First-principles data

Crystal; Functional; r(Ni-P), leaving ligand, reactant geometry [Å]; Total WMBO to the leaving ligand; Compliance-based force constant of the bond that breaks [N/m]; Atoms-in-molecules (AIM) charge on the leaving ligand in the reactant [e]; Electronic dissociation energy to frozen fragments [kJ/mol]
the gas-phase reaction Ni(CO)3(PEt3) → Ni(CO)3 + PEt3; PBE0-D3(BJ); 2.204; 0.30; 133; 0.25; 193